Simulation summary

Q: What does r2SCAN meta-GGA give for CaVO$_3$F (space group P-62c, no. 190)?
A: The mass density is 3.41 g/cm³, the formation energy with respect to competing phases is 50 meV/atom and the cohesive energy per atom is 5.82 eV per atom.

Q: What does PBEsol+DMFT at 600 K with a fixed double counting, paramagnetic give for Tm5ZrMnCo9Si2 (space group P3m1) (remark: 4f levels left out; 4f moments left out)?
A: The DMFT gap in the paramagnetic phase is 0.0 eV, the instantaneous on-site magnetic moment m$_{inst}$ (DMFT) is 2.87 μ_B and the DMFT persistent local moment is 2.28 μ_B.